Q: What does r²SCAN give for AlB2N3 (space group Imm2, orthorhombic) (under biaxial strain of +2% in the (010) plane)?
A: The longest N–neighbour distance in the first coordination sphere is 1.674 Å and the out-of-plane strain normal to (010) is -0.750 %.

Q: What does PBEsol give for CsRbLi2Te2 (space group P4mm)?
A: The elastic modulus C13 is 12.01 GPa, the elastic modulus C33 is 26.16 GPa, the elastic modulus C44 is 7.12 GPa, the VRH Poisson's ratio is 0.264, the speed of sound (longitudinal, polycrystalline) is 2.767 km/s and the polycrystalline transverse sound velocity is 1.566 km/s.

Task: estimate the r²SCAN+rVV10 result for Sn2SSeTe2 (space group P3m1, trigonal).
Answer: volume per atom 28 Å³ per atom

Task: estimate the evGW0@r²SCAN result for YTlGeI6 (space group P312, trigonal).
Answer: computed smallest valence-to-conduction band gap at the same k-point 4.306 eV